Computed values

With PET-MAD, on structures that it relaxed and DFT didn't, we obtain for the (001) Hf30AuSbC15TeBr28 surface [Cm] (remark: on the Au side of (001), next to Au) an Ea(H2O(g) dissociative adsorption, MLIP//MLIP) of 1.26 eV, a dissociation barrier of adsorbed H2O (MLIP, on MLIP-relaxed structures) of 1.92 eV, an energy of the H2O dissociation transition state, optimised and evaluated with a machine-learned interatomic potential of 1.26 eV and a co-adsorption energy of neighbouring H2O fragments from a machine-learning interatomic potential at its own optimised geometries of 0.37 eV.

Calculations on the (001) AlCo4Fe6Mn surface [Pmm2] with PET-MAD, on structures that it relaxed and DFT didn't (remark: on the second side of (001), with the saddle 0.15 eV below the gas) yield an Ea(H2O(g) dissociative adsorption, MLIP//MLIP) of 0.00 eV.